First-principles data

LAK on r2SCAN geometries run on a-InGaZnO4, In atom (neighbours O at 2.15, 2.21, 2.22 and 2.25 Å; H at 2.09 Å; nearest metal Zn at 2.97 Å; 1.85 Å from the defect) with the most spin in its sphere at an O vacancy holding one H (charge 0; as H on metal; the missing O was bonded to 1 In, 1 Ga and 1 Zn; nearest metals In at 1.9 Å, Zn at 2.0 Å, Ga at 2.3 Å, In at 2.8 Å and In at 3.5 Å) (remark: not checked against measurements; a learned potential made the glass; it may ionize in a larger cell; the isotropic part lacks core polarization; this form is never the stable one in HSE06) finished: Fermi contact term for ¹¹⁵In = 3257 MHz, smallest-magnitude principal value of the ¹¹⁵In hyperfine tensor = 3195 MHz, ¹¹⁵In A-tensor principal value (middle by absolute value) = 3198 MHz, principal value of A(¹¹⁵In) with the largest magnitude = 3379 MHz
DFT (r2SCAN) run on amorphous In-Ga mixed oxide with a molar In-to-Ga ratio of 1:1, In atom (neighbours O at 2.05, 2.06 and 2.08 Å; nearest metal In at 3.19 Å; 1.56 Å from the defect) with the most spin in its sphere at an O vacancy holding one H (charge 0; as H on metal; the missing O was bonded to 3 In and 1 Ga; nearest metals In at 1.6 Å, Ga at 2.2 Å, In at 2.3 Å, In at 3.3 Å and Ga at 3.6 Å) (remark: not checked against measurements; a learned potential made the glass; this method's Ga and In couplings were 30 to 70% too small in two measured radicals; the isotropic part lacks core polarization; this form is never the stable one in HSE06) finished: Fermi contact term for ¹¹⁵In = 3321 MHz, smallest-magnitude principal value of the ¹¹⁵In hyperfine tensor = 3220 MHz, ¹¹⁵In A-tensor principal value (middle by absolute value) = 3224 MHz, principal value of A(¹¹⁵In) with the largest magnitude = 3519 MHz